First-principles data

HSE run on Rh2ZnAl (space group P4/mmm) finished: elastic Debye temperature θD = 472.5 K
MACE-MPA-0 (machine-learned potential) run on Ni2CuAl (space group I4/mmm) finished: lowest zone-centre optic mode frequency (negative when imaginary) = 170.3 cm-1